Calculated properties

crystal; space group; case; method; mean outward shift of the defect site's first shell of neighbours [Å]; largest shift of a host atom [Å]
cubic TaMo15; Pm-3m, no. 221; neutral Vac_{Mo} (site 1 of 4), 32-atom cell; DFT (r2SCAN); -0.017; 0.028
orthorhombic Ti3NbGe8; C222, no. 21; neutral Vac_{Ge} (next to 5 Ge, 1 Nb and 4 Ti), 24-atom cell; DFT (r2SCAN); -0.047; 0.222
monoclinic In8P5Sb3; Cm, no. 8; neutral Sb_{P} (site 1 of 5), 32-atom cell; DFT (r2SCAN); 0.180; 0.293
tetragonal MnFe9Co2; P4/mmm, no. 123; neutral Mn_{Fe} (site 4 of 4), 24-atom cell; DFT (r2SCAN); 0.032; 0.032
rhombohedral Zn8S5Se3; R3m, no. 160; neutral Vac_{Zn} (site 4 of 8), 48-atom cell; DFT (r2SCAN); 0.004; 0.120
tetragonal HfPt6Cu; P4/mmm, no. 123; neutral Vac_{Cu}, 32-atom cell; DFT (r2SCAN); -0.014; 0.035
YGa6AlN8; P-42m; neutral Al-on-Ga antisite (site 1 of 3), 32-atom cell; hybrid DFT (HSE06); -0.050; 0.055
orthorhombic CaSc2SiN4; Cmcm, no. 63; neutral Vac_{Ca}, 48-atom cell; DFT (r2SCAN); 0.074; 0.201
rhombohedral Ni2PbPtO6; R3, no. 146; neutral Vac_{Ni} (site 2 of 2), 40-atom cell; DFT-PBEsol; 0.146; 0.229
orthorhombic Ta2Rh3Ni3; Pmmm, no. 47; neutral Ni_{Rh} (site 1 of 3), 32-atom cell; DFT-PBEsol; -0.030; 0.043
Mg2Zn2S3Se; Pm; neutral S vacancy (site 3 of 3), 32-atom cell; DFT (r2SCAN); -0.275; 0.641
orthorhombic V2O5; Fdd2, no. 43; neutral Va_{O} (site 3 of 3), 28-atom cell; DFT (r2SCAN); 1.522; 1.531